DFT results

When Rh diffusion via vacancies in ruthenium (Ru) (space group P6$_{3}$/mmc) (occupying the Ru lattice site, associated with a missing Ru atom) is calculated with RPBE on r2SCAN geometries (remark: not checked against measurements), the migration barrier within the (001) plane is 2.15 eV, the upper limit on the migration energy for diffusion in all three dimensions is 2.17 eV, the highest saddle-point energy for solute jumps, relative to the most stable solute–vacancy pair is 2.03 eV and the solute–vacancy binding energy (positive = attractive) is 0.11 eV.
When the recoil ejection of HfF3 from the surface of fluorinated monoclinic HfO2(001), with 7.6 bridging F per nm², then modified (added HF: 0.9 per nm²) (whole-group outward normal kick of HfF$_{3}$ (shared ligands counted), surface bonds 4 Hf-O + 2 F-Hf, Hf depth 1.74 Å below the highest atom, 1.06 nm² cell at 0 K) is calculated with r2SCAN, the mean length of its Hf-O bonds to the surface before the kick is 2.17 Å, the mean length of its F-Hf bonds to the surface before the kick is 2.08 Å, the mean internal Hf-F bond length of the group before the kick is 2.03 Å, the total Bader charge of the group before recoil is 0.56 e, the pre-recoil Bader charge Q$_{B}$ of the Hf that receives the kick is 2.72 e and the average net atomic charge (Bader) per Hf atom bonded to it before the recoil is applied is 2.67 e.
When Si-O bond breaking by HF$_{2}$⁻(aq) in SiO$_{2}$ modeled as a Si(OSiH$_{3}$)(OH)$_{2}$-OSiH$_{3}$ cluster (no added explicit waters, c(etchant) = 1 mol dm⁻³, via an associative pathway) is calculated with ωB97M-V/C-PCM//B3LYP-D4 (remark: this method missed its lab check; the change with temperature is unreliable; with so few waters the barrier may be far off), the log10 of the Eyring rate constant per bond (s⁻¹) at 80 °C and 1 M etchant is 6.7.
When an ordered monolayer of the phosphonic acid C12H27O3P (R-PO(OH)2 → RPO3H* + ½ H2, R = dodecyl) on pristine Ti(0001) is calculated with BEEF-vdW on rev-vdW-DF2 geometries (remark: not checked against measurements; r2SCAN+rVV10's magnetism here may be an artefact; a small difference, which magnifies errors; at one density or more, without spin, though the layer may be magnetic; at one density or more, a packing that reacted further is lower, so the layer may not last), the grafting energy per additional molecule between grafting densities of 3.85 and 4.49 nm⁻² (negative = favourable) is -4.4 eV.
When SiH2Cl2 adsorbed on Ru/Si-terminated CsCl-type RuSi(110) precovered with 6.2 CO per nm² (0.97 nm² cell) is calculated with r2SCAN+rVV10//rev-vdW-DF2 (remark: the same calculation in rev-vdW-DF2 missed its lab check on clean surfaces; an adsorbed state may be short-lived; it may split as it lands), the weakening of adsorption relative to the clean surface (positive if weaker) is 0.60 eV.
When a surface Al atom (bonded to F and 3 N; 1.7 Å below the adsorbate-free surface's top heavy atom; one of 2 alike) beside reacted HBr (split into Br (on Al) and H (on F)) on AlN(0001), with three F for every four top Al atoms (coverage 1.00 per nm²) is calculated with HSE06 ΔSCF on r2SCAN+rVV10 geometries (remark: its lab check passed, but had no case like this; the slab has an unscreened polarization field; the slab's own field lowers the top's lines by roughly 0.55 eV against the substrate's; other products may be lower), the Al 2p3/2 chemical shift referenced to the substrate's own Al 2p3/2 line is -0.27 eV.
We ran HSE06 on r2SCAN geometries on an O atom (bonded to 1 Ga and 3 Zn; 3.78 Å from the defect) at an O vacancy (charge 0; the missing O was bonded to 1 Ga and 3 Zn; nearest metals Ga at 1.4 Å, Zn at 2.0 Å, Zn at 2.4 Å, Zn at 2.5 Å and Ga at 3.4 Å) in amorphous Ga-Zn oxide (Ga:Zn = 1:2) (remark: such values missed their lab check; a learned potential made the glass; includes a lasting rearrangement of the glass) and found that its ¹⁷O C_Q is -1.78 MHz.
When an Al-vacancy defect near the interface of pseudomorphically strained Al$_{0.25}$Ga$_{0.75}$N on GaN(0001) (1.0 Å deep in Al$_{0.25}$Ga$_{0.75}$N, from interface 2 (N-polar (000-1) GaN against Al$_{0.25}$Ga$_{0.75}$N), 4-fold N coordinated) is calculated with TASK (remark: one site in one model; a metastable level in HSE06; a broken-symmetry spin state; the same calculation in HSE06 missed its lab check), the E$_{t}$ − E$_{v}$ (+1/0), GaN is 0.02 eV.
We ran HISS on a Cr-for-La substitution (Cr$_{\mathrm{La}}$) in A-lanthanum oxide (net magnetization 2 μB (q = +1), 3 μB (q = 0)) (remark: the host also self-traps holes; such values missed their lab check) and found that its vertical luminescence energy for valence-band hole capture, initial defect charge 0 is 1.25 eV and its vertical hole photoionization energy of the defect in charge state +1 is 4.83 eV.
When an O atom (bonded to 4 In; 3.55 Å from the defect) at an O vacancy (charge 0; the missing O was bonded to 4 In; nearest metals In at 1.9 Å, In at 2.2 Å, In at 2.3 Å, In at 2.7 Å and In at 3.9 Å) in non-crystalline In–Ga–Zn oxide with [In]:[Ga]:[Zn] = 4:1:1 is calculated with r2SCAN (remark: not checked against measurements; a learned potential made the glass; with the core hole its sign may differ), the initial-state ΔBE(O 1s) vs. the O mean in the defect-free film is 0.16 eV and the initial-state oxygen 1s core-electron binding energy minus that of the same atom without the defect is -0.06 eV.
We ran PBEsol on HSE06 geometries on Mg on B's site next to O on N's site in h-BN (space group P63/mmc) (at the measured lattice, charge +1, spin 1/2, about Cs symmetry, nucleus: N with 3 B at 1.44 to 1.45 Å, 2.43 Å from the atom with the most spin, mean of 2 alike, the higher in isotropic coupling's size of 2 such) and found that its a$_{iso}$(¹⁴N) is 4.55 MHz, its ¹⁴N dipolar HFCC A$_{dip}$ (A∥ = A$_{iso}$ + 2A_dip) is 1.81 MHz, its quadrupolar coupling constant C$_{Q}$ for nitrogen-14 is 0.16 MHz and its Voronoi atomic spin population ρ is 0.029 electrons.
We ran BEEF-vdW on rev-vdW-DF2 geometries on an ordered monolayer of the aminosilane C10H17NSi (O-H* + R-SiMe2(NMe2) → O-SiMe2R* + HNMe2, R = phenyl) on Si(111), with one OH on each top Si atom (2.23 molecules/nm², 2 per cell) (remark: not checked against measurements) and found that its SAM formation energy per molecule vs the unfunctionalized surface and gas-phase precursor (negative if exothermic) is -0.80 eV.
When an ordered monolayer of the carboxylic acid C12H22O2 (R-COOH → RCOO* + ½ H2, R = undec-10-enyl) on pristine (100) face of TiN is calculated with BEEF-vdW on rev-vdW-DF2 geometries (remark: this kind of calculation missed its lab check), the surface density that minimises the energy per adsorbed molecule (3.2, 3.74 and 4.48 compared) is 3.74 molecules/nm².
We ran r2SCAN molecular dynamics on a recoil event initiated on the gallium sublattice of InGaAs$_{2}$ (CuAu-ordered ZB, knock-on atom with 4 As neighbours, 144-atom box at 0 K, near-[111] recoil (≈3° off), 5° off the nearest bond, undeflected path passing 0.2 Å from the As atom 2.5 Å ahead) and found that its maximum kinetic energy of any atom other than the PKA at a recoil energy of 15.7 eV is 12.2 eV and its maximum kinetic energy of any atom other than the PKA at a recoil energy of 17.2 eV is 13.5 eV.
We ran LDA on perovskite BaTiO$_{3}$ with 1 La and 1 Na both substituting for Ba per 8 formula units (stress-free monoclinic cell (Cm), most stable ordering examined, a ≤ b ≤ c in pseudocubic notation, constant-strain values for one domain at 0 K) (remark: the same calculation in r2SCAN+rVV10 missed its lab check; seems to include a switch that may be irreversible; the cell is polar, so this may be a frozen ferroelectric's response) and found that its dielectric constant along a between fields of ±1 MV/cm is 237, its field-induced polarization along a at 1 MV/cm (stiffer sense) is 11.19 μC cm⁻², its a-axis stored energy density U at 1 MV/cm for the stiffer polarity is 4.46 J/cm³, its field-induced polarization along a at 1 MV/cm (softer sense) is 30.63 μC cm⁻² and its dielectric energy density under 1 MV/cm applied in the more polarizable sense along a is 5.40 J/cm³.
When the reaction S-H* + ZnEt2 → S-ZnEt* + C2H6 (first ligand exchange) on Ge(100)-(2×1), with one SH and one H on each dimer, and every SH on the same side of the row (1.28 nm² cell) is calculated with rev-vdW-DF2//r2SCAN+rVV10 (remark: r2SCAN+rVV10 missed its lab check on barriers), the activation energy with respect to the adsorbed reactant is 0.55 eV, the apparent barrier referenced to separated reactants is 0.02 eV, the reverse activation energy from the adsorbed products is 1.86 eV and the overall barrier height, largest energy difference between any state and a later, higher one, counting desorption is 0.55 eV.
When an O atom (bonded to 1 In and 2 Ga; 2.93 Å from the defect) at an O vacancy (charge +2; the missing O was bonded to 1 Ga and 3 Zn; nearest metals Zn at 2.2 Å, Zn at 2.3 Å, Zn at 2.3 Å, Ga at 2.7 Å and Zn at 3.2 Å) in non-crystalline In–Ga–Zn oxide with [In]:[Ga]:[Zn] = 1:1:2 is calculated with LAK on r2SCAN geometries (remark: such values missed their lab check; a learned potential made the glass), the ¹⁷O C_Q is 4.81 MHz.
We ran PBEsol ΔSCF on r2SCAN+rVV10 geometries on a Ti atom (in C4H11O3Ti; bonded to 3 O, and to 2 O of the surface) of the adsorbed product of the step O-Ti(OEt)3* + H2O → O-Ti(OH)(OEt)2* + EtOH (earlier: Ti(OEt)4 monomer binds at O-H and loses OEt as EtOH) on surface-hydroxylated anatase TiO$_{2}$(001) (4.7 OH_t/nm²) (adsorbate coverage of 0.78 per nm²) (remark: not checked against measurements; the real surface's full reconstruction is left out; the product may have lower forms; less sure for a transition metal in a compound) and found that its core-level Ti 2p3/2 binding-energy shift (relative to Ti bonded to 4 O in gaseous Ti(OEt)4) is 0.32 eV.
We ran r2SCAN+rVV10 on a surface O atom (bonded to H and Zr, and to Hf of the adsorbate; 0.9 Å above the adsorbate-free surface's top heavy atom) beside intact adsorbed Hf(OMe)4 on hydroxylated monoclinic ZrO2(-111), with 4.5 bridging OH per nm² (coverage 0.75 per nm²) (remark: a bond of the surface opens) and found that its r(O-H) is 0.96 Å, its r(O-Zr) is 2.17 Å and its O–Hf bond length to the adsorbate is 2.20 Å.
When the reaction O-As(NMe2)2* + H2O → O-As(NMe2)(OH)* + HNMe2 (co-reactant's ligand exchange; following O-H* + As(NMe2)3 → O-As(NMe2)2* + HNMe2; the grafted As is bonded to one O of the surface) on α-cristobalite SiO2(101) with 4.9 single silanols per nm² (1.63 nm² cell) is calculated with transition-state theory on HSE06-D3(BJ)//r2SCAN+rVV10 with a ωB97M-V cluster correction (remark: r2SCAN+rVV10 missed its lab check on barriers), the log10 of the first-order rate constant in s⁻¹ for barrier crossing from the adsorbed state at 300 °C is 2.0 and the log10 of the first-order rate constant in s⁻¹ for barrier crossing from the adsorbed state at 400 °C is 3.5.
When Ga-site Ti at the Ga core of the 90° Lomer dislocation in gallium arsenide (GaAs) (space group F-43m) (Burgers vector 1/2⟨110⟩, line along ⟨110⟩, glide plane (001), core structure: 5/7 ring, one defect per 16.0 Å of line) is calculated with r2SCAN (remark: this method missed its lab check in Si; may be much too strong, as the cell's other dislocations add to the shear; the crystal between the cell's cores is strongly sheared), the binding energy to the dislocation in charge state +1 (positive = attractive) is 0.68 eV.
We ran r2SCAN on r2SCAN+rVV10 geometries on a surface Si atom (bonded to 3 N, and to O of the adsorbate; 0.3 Å below the adsorbate-free surface's top heavy atom; Si-N 1.62 to 1.80 Å, Si-adsorbate O 1.71 Å) beside intact adsorbed Mo(CO)6 on clean β-Si$_{3}$N$_{4}$(0001) slab (adsorbate coverage of 0.67 per nm²) (remark: the surface is metastable, as it has a lower form; at best metastable, as a reacted form is lower) and found that its net Bader charge of the silicon atom in the ground state is 3.09 e and its q$_{Bader}$(Si) with the core hole (hole charge included) is 3.08 e.
We ran harmonic transition-state theory on optB88-vdW//rev-vdW-DF2 on the HfN(100) surface step HfNI(a) → HfI(a) + N(a) (Hf/N-terminated face) (remark: the same calculation in rev-vdW-DF2 missed its lab check on barriers) and found that its log10 of the forward rate constant in s⁻¹ at 200 °C is -24.6, its log10 of the forward rate constant in s⁻¹ at 300 °C is -18.2, its log10 of the forward rate constant in s⁻¹ at 400 °C is -13.7 and its log10 of the reverse rate constant in s⁻¹ at 300 °C, per site at unit coverages is 6.5.
We ran rev-vdW-DF2 on CpH adsorbed on Al/Cu-terminated η2-CuAl(001) (axes b < c < a) (remark: this method missed its lab check) and found that its energy of adsorption (negative = exothermic) is -1.64 eV and its reaction energy of formation from gaseous CH$_{4}$ and gaseous H$_{2}$ is 4.36 eV.
When an M-phase (P21/c) Hf$_{0.5}$Zr$_{0.5}$O$_{2}$ (-111) film with 6 layers of metal ions and vacuum on both sides (Hf and Zr in alternate planes, with 2 H2O taken up on each face, doped with 2 La for Hf and 1 O vacancy per 44 Å² cell, dopants in the outermost cation layer at the face with the higher vacuum level before doping) is calculated with r2SCAN+rVV10 (remark: not checked against measurements; includes a lasting rearrangement of the host), the La dissolution energy from hexagonal-phase La$_{2}$O$_{3}$, with monoclinic HfO$_{2}$ as by-product is -0.174 eV per La.
We ran optB88-vdW on rev-vdW-DF2 geometries on an ordered monolayer of the thiol C6HF5S (R-SH → RS* + H*, R = pentafluorophenyl, H* on a surface anion) on pristine (10-10) face of GaN (2.43 molecules/nm², 2 per cell) (remark: not checked against measurements) and found that its SAM formation energy per molecule vs the unfunctionalized surface and gas-phase precursor (negative if exothermic) is -3.34 eV.
When outward diffusion of O at the Al-terminated γ-TiAl(110) surface (indices of the four-atom cell, the most weakly bound atom of an adsorbed layer of 4.4 O atoms/nm² (3 per cell), with the others left on the surface, from its most stable site 2.15 to 5 Å deep to that up to 2.15 Å deep) is calculated with BEEF-vdW on rescaled rev-vdW-DF2 geometries (remark: not checked against measurements; the shallow and deep sites lie at nearly one depth; not the effective barrier, as the route passes a lower minimum that would trap the atom), the saddle-point energy relative to the initial site, ZPE not included is 0.86 eV.
When an Ag-for-Sc substitution (Ag$_{\mathrm{Sc}}$) in ScAl (space group Pm-3m) is calculated with optB86b-vdW on r2SCAN geometries (remark: not checked against measurements), the defect formation energy of dissolved Ag, chemical potentials fixed by bulk Ag and bulk Sc is 0.87 eV.
When an O atom (neighbours Ga at 1.83 Å (which has 4 O), In at 2.13 Å (5 O), In at 2.16 Å (5 O)) in non-crystalline In–Ga–Zn oxide with [In]:[Ga]:[Zn] = 2:1:1 (pristine, quenched model 7, 1 eV broadening, energies calibrated against the measured ZnO peak) is calculated with r2SCAN with a full core hole (remark: not checked against measurements; a learned potential made the glass), the O K-edge absorption cross section at the 1st of 4 peaks is 1.03 Mb, the O K-edge absorption cross section at the 2nd of 4 peaks is 1.02 Mb, the O K-edge absorption cross section at the 3rd of 4 peaks is 0.78 Mb and the σ$_{abs}$ at the 4th of 4 O K-edge maxima is 0.44 Mb.
We ran LDA on polar orthorhombic (Pca21) Hf$_{0.5}$Zr$_{0.5}$O$_{2}$ with Eu on 12.5% of the cation sites and compensating vacancies on 3.12% of the O sites (fully relaxed, one Hf$_{14}$Zr$_{14}$Eu$_{4}$O$_{62}$ special quasirandom structure (SQS), single-domain, x_1 along the long axis and x_3 along P, with P referenced to fluorite) (remark: not checked against measurements) and found that its piezoelectric coefficient e$_{33}$ is -0.98 C/m2, its piezoelectric coefficient e$_{31}$ is 0.15 C/m2, its piezoelectric coefficient e$_{32}$ is -1.10 C/m2, its piezoelectric coefficient e$_{15}$ is 0.27 C/m2 and its piezoelectric coefficient e$_{24}$ is 0.88 C/m2.
When the recoil ejection of S from the surface of surface obtained by adding 8.4 S atoms per nm² to bare Cu(110) (T = 0 K, cell area A = 0.72 nm², outward recoil ⊥ surface, outermost S bound to 4 substrate Cu atoms) is calculated with RPBE on r2SCAN geometries (remark: the same calculation in r2SCAN missed its lab check on differences between elements' cohesive energies), the energy required to fully detach neutral S without re-optimisation of any atomic positions is 4.09 eV.
When a defect pair of a Zn-on-Ga antisite defect and a W-for-In substitution (Zn$_{\mathrm{Ga}}$–W$_{\mathrm{In}}$) in IGZO (InGaZnO$_{4}$) (space group P2/m) (Ga and Zn ordered in rows, charge +1, spin 1/2, on the In site with 6 O at a mean 2.19 Å, about C1 symmetry, nucleus: In with 6 O at 2.14 to 2.31 Å, 3.34 Å from the atom with the most spin, mean of 2 alike) is calculated with DD-PBE0 on HSE06 geometries (remark: the isotropic part lacks core polarization), the ¹¹⁵In isotropic hyperfine constant is 335 MHz and the axial hyperfine parameter b for indium-115 (with A∥ = a + 2b) is 5.12 MHz.